First-principles data

monoclinic HfO2, Ta_Hf-S_O complex, S = 1/2 center of charge 0 and roughly C1 symmetry, on the O site coordinated by 3 Hf at 2.08 Å on average / HSE06 / net spin on all the Hf atoms: 0.07 electrons / net spin on all the O atoms: 0.23 electrons / net spin on all the S atoms: 0.03 electrons / net spin on all the Ta atoms: 0.67 electrons